Computed values

Crystal	Symmetry	System	Method	Remark	Result
SrTiO3	P4mm	-	LDA	doubtful: it includes the strain energy of another functional's geometry	energy relative to the Pm-3m structure 0.12 meV/atom
Ru3Ta	R-3m	-	PBEsol	doubtful: it includes the strain energy of another functional's geometry	energy relative to the Pm-3m structure -1.14 meV/atom
AlBiO3	P4mm	-	MACE-MPA-0 (machine-learned potential)	-	energy relative to the Pm-3m structure -90.16 meV/atom
strontium zirconium oxide (SrZrO3)	P4mm	-	SevenNet-l3i5+D3(BJ) (machine-learned potential)	-	energy relative to the Pm-3m structure -4.93 meV/atom
body-centered cubic elemental tin	-	-	SevenNet-l3i5 (machine-learned potential)	-	energy relative to the Pm-3m structure 11.13 meV/atom
CsPbBr3	Amm2	-	PET-OMAD-S (machine-learned potential)	-	energy relative to the Pm-3m structure -17.05 meV/atom
yttrium monoaluminate (YAlO3)	R-3c	-	r2SCAN	doubtful: it includes the strain energy of another functional's geometry	energy relative to the Pm-3m structure -103.6 meV/atom
cubic perovskite lead titanium oxide	-	started as Pmmm	PBE	doubtful: it includes the strain energy of another functional's geometry	energy relative to the Pm-3m structure -0.01 meV/atom
elemental antimony (Sb)	Im-3m	-	revPBE	doubtful: it includes the strain energy of another functional's geometry	energy relative to the Pm-3m structure 179.7 meV/atom
rhombohedral barium titanium oxide	R3m	-	PW91	-	energy relative to the Pm-3m structure -10.30 meV/atom
Te	Pm-3m	started as Pmma	LDA	doubtful: it includes the strain energy of another functional's geometry	energy relative to the Pm-3m structure -0.21 meV/atom
lanthanum iron oxide (LaFeO3)	R-3c	-	PBE	doubtful: it includes the strain energy of another functional's geometry	energy relative to the Pm-3m structure -18.20 meV/atom
InWO3	Pm-3m	started as R-3c	PET-OMat-S (machine-learned potential)	-	energy relative to the Pm-3m structure -0.63 meV/atom
lead hafnium oxide (PbHfO3)	Pnma	-	PBEsol	doubtful: it includes the strain energy of another functional's geometry	energy relative to the Pm-3m structure -9.24 meV/atom
tetragonal strontium tin oxide	-	-	r2SCAN	-	energy relative to the Pm-3m structure -27.97 meV/atom
cubic BaZrO3	Pm-3m	started as Amm2	LDA	doubtful: it includes the strain energy of another functional's geometry	energy relative to the Pm-3m structure 0.02 meV/atom
orthorhombic perovskite potassium metaniobate	-	started as Amm2	RPBE	-	energy relative to the Pm-3m structure -31.40 meV/atom
elemental bismuth-II	-	-	SevenNet-l3i5 (machine-learned potential)	-	energy relative to the Pm-3m structure 4.42 meV/atom
FeNi3	Fm-3m	-	BLYP	doubtful: it includes the strain energy of another functional's geometry	energy relative to the Pm-3m structure 99.05 meV/atom
AgF3Rb	Pm-3m	started as I4/mcm	LDA	-	energy relative to the Pm-3m structure -1.53 meV/atom; Poisson's ratio (Hill average) 0.378; longitudinal speed of sound in a polycrystal 4.539 km/s; transverse speed of sound in a polycrystal 2.009 km/s; elastic Debye temperature 271.2 K
caesium lead chloride (CsPbCl3)	Pnma	-	r2SCAN	doubtful: it includes the strain energy of another functional's geometry	energy relative to the Pm-3m structure 0.21 meV/atom
cubic perovskite barium metagermanate	-	started as C2/m	PBEsol	-	energy relative to the Pm-3m structure 0.07 meV/atom
delta-caesium lead iodide	Pnma	-	PBE+D3(BJ)	doubtful: it includes the strain energy of another functional's geometry	energy relative to the Pm-3m structure -72.82 meV/atom
T1-phase sodium metaniobate	-	-	r2SCAN	-	energy relative to the Pm-3m structure -24.10 meV/atom